DFT results

ordered Mg0.75Zn0.25O (R-3m) (uniaxial strain ∥ [1-100]: +0.8%) was studied in rigid-ion Morse (force field), where its energy relative to the unstrained structure equals 0.484 meV per atom and its stress along the uniaxial loading direction (positive for tension) equals 2.059 GPa.
MoC (Cmcm) (pressure: 12 GPa) was studied in DFT (LDA), where its V/N equals 10.0 Å3/atom.
Within PBEsol+DMFT, Co4PtNi (P6/mmm) (pressure: 12 GPa) is found to have a maximum PM-phase persistent d-shell moment of 1.038 μ_B, a max. d-shell μ_inst of 1.688 μ_B and a quasiparticle mass enhancement of 2.581.
Within DFT-PBEsol, AgGeSiAs3 (P1) is found to have a lattice constant a of 3.938 Å, a length of lattice vector b of 5.833 Å, a lattice parameter c of 6.925 Å, a mass per unit volume of 5.246 g/cm³, a mean nearest-neighbor separation of 2.398 Å and an As–neighbour distance averaged over the 4 closest atoms of 2.460 Å.
NaAg2AlF6 (Fm-3m) was studied in PET-MAD-S 1.6 (machine-learned potential), where its longitudinal wave speed cL in a polycrystal equals 4.525 km s⁻¹, its vt (polycrystal) equals 2.274 km s⁻¹ and its Debye temperature from elastic constants equals 329.1 K.
Within hybrid DFT (HSE06), TaNiGe (P63mc) is found to have a N(E) within ~0.2 eV of EF of 0.173 states/eV per atom.
TaNi2Si2 (I4/mmm) (on the lattice of HfNi2Si2) was studied in hybrid DFT (HSE06), where its N(E) within ~0.2 eV of EF equals 0.294 states/eV per atom.
Within PBE0, cubic double perovskite Sr2AlNbO6 is found to have a theoretical energy gap of 5.24 eV.
Within vdW-DF-cx, Co2SnGe2 (P-3m1) (at the lattice parameters of Co2GaGe2) is found to have a N(E) within ~0.2 eV of EF of 0.459 states/eV per atom.
HfTaPt10 (C2/m) (-2% equibiaxial strain in (001)) was studied in DFT (r2SCAN) (remark: doubtful), where its energy relative to the unstrained structure equals 12.24 meV per atom.
K2ZnGeCl6 (R3) (+3% (10-10) biaxial strain, out-of-plane dimension fixed) was studied in B3LYP, where its lowest optical phonon frequency at Γ (imaginary shown as negative) equals 35.80 cm^-1.
Within r2SCAN+SOC, Fe5Al4Si (P4/mmm) is found to have a total magnetic moment per atom of 0.29 μB/atom.
Within hybrid DFT (HSE06), Na2AgInSe2 (P-6m2) (remark: without LO-TO splitting) is found to have a highest Γ-point phonon frequency of 178 cm^-1.
Ni2Al (Cmc2_1) was studied in hybrid DFT (HSE06) (remark: without LO-TO splitting), where its highest Γ-point phonon frequency equals 353 cm^-1.
Within BLYP, LaPdIrGe2 (I-4m2) is found to have a V/N of 20.9 Å3/atom.
Mn3SnAs (P-4m2) was studied in DFT (LDA), where its total magnetic moment per atom equals 0.00 μB/atom.
Within GW (G0W0 from r2SCAN), Hf3S2Se3Te (Cm) is found to have a theoretical energy gap of 0.78 eV.
Within BLYP+SOC, Fr2Cs2CuBr3 (Cmmm) is found to have a B0 of 7 GPa.
CaMgSe2 (P-4m2) was studied in DFT (r2SCAN), where its highest zone-center phonon frequency of the computed cell equals 281.6 cm^-1 and its MgSe–CaSe mixing energy (F-43m endmembers as reference) equals 34.93 meV per atom.
MgLu2CoO6 (R-3) was studied in SevenNet-l3i5 (machine-learned potential) (remark: without LO-TO splitting), where its highest Γ-point phonon frequency equals 612 cm^-1.
Within N12, Pb2CGe (P63mc) is found to have an E_form of 1.14 eV per atom.
ZrScRh10 (C2/m) was studied in DFT-PBEsol, where its N(E) within ~0.4 eV of EF equals 1.124 states/eV per atom, its G_VRH equals 125.3 GPa, its isotropic Young's modulus in the Voigt–Reuss–Hill (VRH) scheme equals 320.4 GPa, its highest zone-center phonon frequency of the computed cell equals 254.0 cm^-1, its ZrRh5–ScRh5 mixing energy (Cmmm endmembers as reference) equals 0.943 meV per atom and its ν_VRH equals 0.279.
Within HSE12, Pt2ZnCu5 (I4/mmm) is found to have a theoretical energy gap of 0.00 eV.
LaMgPd2Zn (I-4m2) was studied in DFT (r2SCAN), where its bulk resistivity at room temperature equals 17.5 uOhm cm.